First-principles data

(2×2)-O_fcc/Ir(111) at θ_O = 0.25, surface Ir atom (bonded to 9 Ir, and to Br of the adsorbate; 1.2 Å below the adsorbate-free surface's top heavy atom) beside adsorbed atomic Br, adsorbed at a surface density of 0.98 × 10¹⁴ per cm² | PBEsol ΔSCF on r2SCAN+rVV10 geometries | Ir 4f7/2 core-level binding energy (CLBE, Fermi-level reference, aligned to one measured peak): 60.53 eV | binding energy offset of the iridium 4f7/2 photoemission peak from the substrate's own peak: -0.28 eV